Simulation summary

formula & symmetry & method & result \\
\hline
CaMnP2Zn & #156 & r2SCAN & formation enthalpy -0.9 eV atom⁻¹ \\
Bi4Pd3Rh2 & #12 & r2SCAN+rVV10 & net spin moment 0.0 μ_B/atom \\
BaGdSiTe2Y & #156 & r2SCAN & formation enthalpy -1.5 eV atom⁻¹ \\
La2MgO4 & #62 & r2SCAN & net spin moment 0.0 μ_B/atom \\